| Crystal | Case | Functional | Remark | Result |
|---|---|---|---|---|
| bare, unpassivated (110) InP | N atom (bonded to P and 3 In of the surface) of reacted NF3 (split into N (on In and P), 2 × F (on P) and F (on In)), surface concentration Γ = 0.68 nm⁻² | HSE06 ΔSCF on r2SCAN+rVV10 geometries | its lab check passed, but had no case like this; other products may be lower | N 1s core ionization energy (relative to the vacuum level of the surface with no adsorbate, calibrated using one experimental peak) 402.13 eV |
| β-Si3N4(0001) with 6.0 OH and 6.0 NH per nm² | N atom (in C10H31N5Ta, which has no bond to the surface; bonded to 2 C and Ta; one of 4 alike) of reacted Ta(NMe2)5 (turned into C10H31N5Ta (with H from the slab, with no bond to the surface)), coverage 0.67 per nm² | PBEsol ΔSCF on r2SCAN+rVV10 geometries | its lab check passed, but had no case like this; the surface is metastable, as it has a lower form; other products may be lower | N 1s core ionization energy (relative to the vacuum level of the surface with no adsorbate, calibrated using one experimental peak) 404.58 eV; ΔEB(N 1s) relative to the substrate line 1.67 eV |
| α-Al2O3 with a hydroxylated (0001) facet carrying terminal OH at 5.1 nm⁻² and bridged OH at 5.1 nm⁻² | N atom (in C6H8N, which has no bond to the surface; bonded to 3 H and C; donating 3 H bonds to O) of reacted aniline (turned into C6H8N (with H from the slab, with no bond to the surface)), surface concentration Γ = 0.73 nm⁻² | r2SCAN ΔSCF on r2SCAN+rVV10 geometries | other products may be lower | N 1s core ionization energy (relative to the vacuum level of the surface with no adsorbate, calibrated using one experimental peak) 406.85 eV |